First-principles data

1. wurtzite CdS (P63mc) with Al on 1.39% of the Cd sites (2.8×10²⁰ cm⁻³), periodic array of neutral dopants, at the undoped r2SCAN+rVV10 lattice, no spin-orbit coupling: TASK on r2SCAN geometries (remark: not checked against measurements) Fermi level above the conduction band edge (undoped host with as many electrons in rigid bands) 0.571 eV, density of states at the Fermi level (undoped host with as many electrons in rigid bands) 8.9e+20 per eV per cm³
2. β-Ga2O3 (C2/m) with Re on 8.33% of the Ga sites (3.2×10²¹ cm⁻³), periodic array of neutral dopants, site beside 6 O, at the undoped r2SCAN lattice, no spin-orbit coupling: LAK on r2SCAN geometries (remark: not checked against measurements; the band is ill-defined, so it's taken as rigid; dopant states pin the Fermi level, so the carrier count is an estimate) Fermi level above the conduction band edge 0.551 eV